DFT results

We ran LDA on BaS$_{6}$Ta$_{2}$ in C2/m, No. 12 (remark: doubtful: it includes the strain energy of another functional's geometry) and found that its ΔE$_{f}$ is -1.22 eV per atom.
We ran r2SCAN on CaCu$_{2}$Mg$_{2}$ in I4/mmm, No. 139 and found that its ΔE$_{f}$ is -0.06 eV per atom.
We ran PBEsol on CFe$_{2}$Si$_{2}$Y$_{2}$ in C2/m, No. 12 and found that its ΔE$_{f}$ is -0.79 eV per atom.
We ran r²SCAN+SOC on AsPtSb in P2$_{1}$/c, No. 14 (remark: doubtful: it includes the strain energy of another functional's geometry) and found that its ΔE$_{f}$ is -0.51 eV per atom.
When PtAgCu2 in R-3m is calculated with r2SCAN, the ΔE$_{f}$ is -0.02 eV per atom.
When InPt$_{4}$Sc$_{3}$ in R$\bar{3}$m, No. 166 is calculated with PET-OMat-S (machine-learned potential), the ΔE$_{f}$ is -1.08 eV per atom.
When ordered SnSe$_{0.625}$S$_{0.375}$ in P1, No. 1 is calculated with r²SCAN+rVV10, the ΔE$_{f}$ is -0.50 eV per atom.
We ran PBEsol on NaAgZn2In2S6 in Pm and found that its ΔE$_{f}$ is -0.67 eV per atom.